Simulation summary

| formula | system | method | remark | result |
|---|---|---|---|---|
| gaseous SbCl2(NMe2) | name: dichloro(dimethylamido)antimony | binary-encounter-Bethe (BEB) theory on Hartree-Fock orbitals with an ωB97M-V threshold | not checked against measurements | total electron-impact ionization cross section at 10 eV 0.194 Å²; total electron-impact ionization cross section at 12 eV 0.726 Å²; total electron-impact ionization cross section at 15 eV 2.58 Å²; total electron-impact ionization cross section at 20 eV 6.63 Å²; total electron-impact ionization cross section at 30 eV 12.3 Å²; total electron-impact ionization cross section at 50 eV 16.9 Å² |
| clean RuAl(110) | C atom (bonded to 3 H and Al, and to Ru of the surface) of intact adsorbed AlMe2(OiPr), adsorption density 1.00 nm⁻² | r2SCAN on r2SCAN+rVV10 geometries | at best metastable, as a reacted form is lower | Bader charge of C (ground state) -0.53 e; Bader charge of C (with the core hole, counting its charge) -1.26 e; adsorbate's gain of Bader electrons with the core hole (which overstates the charge transfer) 0.60 |
| rhombohedral aluminium trifluoride | substitutional Ni on the Al site (Ni_Al) | DFT-HSE06 | less sure for a partly filled d or f shell; the host's gap may be too narrow; this method missed its lab check | transition level above valence band (+1/0) 1.23 eV; transition level below conduction band (+1/0) 9.31 eV; transition level above valence band (0/-1) 3.61 eV; transition level below conduction band (0/-1) 6.93 eV |
| vapor-phase CH3OH addition to RuOF4 producing Ru(CH3O)(OH)F4 | - | ωB97M-V//ωB97X-D3(BJ) | not checked against measurements; spin-contaminated | reaction enthalpy at 298 K -21.9 kJ/mol; Gibbs energy of reaction at 100 °C and 1 bar 26.4 kJ/mol; Gibbs energy of reaction at 200 °C and 1 bar 39.1 kJ/mol; Gibbs energy of reaction at 300 °C and 1 bar 51.3 kJ/mol; Gibbs energy of reaction at 400 °C and 1 bar 63.3 kJ/mol |